[HSE06 hybrid DFT] bixbyite In2O3 [Ia-3], Ir on In's site, charge +3, spin 3/2, on the In site with 6 O at a mean 2.18 Å, about S6 symmetry: spin population summed over all In atoms = 0.04 electrons, spin population summed over all Ir atoms = 1.64 electrons, spin population summed over all O atoms = 1.32 electrons